Simulation summary

We ran DFT (LDA) on a neutral vacancy on the P sublattice (site 2 of 2) in Rb₂P₃ (space group Fmmm, no. 69) (30-atom host supercell) and found that its net spin magnetisation per cell is 1 Bohr magnetons and its largest atomic spin magnetic moment is 0.338 Bohr magnetons.

We ran DFT-r2SCAN on a neutral vacancy on the O sublattice (next to 1 Cu and 1 Fe) in BaLa₄FeCu₄O₁₃ (space group P4/m, no. 83) (46-atom host supercell) and found that its density of electronic states g(E) within roughly 0.4 eV on either side of the Fermi level is 0.136 states/eV per atom, its spin polarisation of the electronic states near the Fermi level is 8.59 % and its largest atomic spin magnetic moment is 3.712 Bohr magnetons.

When Zr₂WCrMo₂ (space group C2/m, no. 12) is calculated with DFT (LDA) (remark: doubtful: it includes the strain energy of another functional's geometry), the alloy formation enthalpy from the R3̄m parent compounds Zr₂WMo₃ and Zr₂WCr₃ is 9.052 meV atom⁻¹.

We ran SevenNet-l3i5 (machine-learned potential) on Se on the N site in MgCN₂ (space group R3̄m, no. 166) (1 out of 32) and found that its substitution energy is 2.86 eV.

We ran PET-MAD-S 1.6 (machine-learned potential) on a neutral Al-on-Cu antisite in Sc₃Cu₂Al (space group P4/mmm, no. 123) (vs. pure elements, 24 atoms/cell) and found that its formation enthalpy is -0.31 eV.

When Mo on the Ti site in TiS₂ (space group I4₁/amd, no. 141) (1 out of 8) is calculated with optB88-vdW (remark: doubtful: it includes the strain energy of another functional's geometry), the substitution energy is 2.52 eV.

We ran GAM on Rb3K2CuAs2 (space group R-3m) and found that its Voigt–Reuss–Hill shear modulus is 6.34 GPa, its Young's modulus E in the Hill approximation is 16.47 GPa, its C11 is 25.38 GPa, its C12 is 10.12 GPa, its C13 is 5.41 GPa and its C33 is 30.43 GPa.

We ran BEEF-vdW on a neutral vacancy on the Nb sublattice (site 2 of 4) in Nb₃As₂P (space group Imm2, no. 44) (36-atom host supercell) and found that its density of electronic states g(E) within roughly 0.4 eV on either side of the Fermi level is 0.485 states/eV per atom.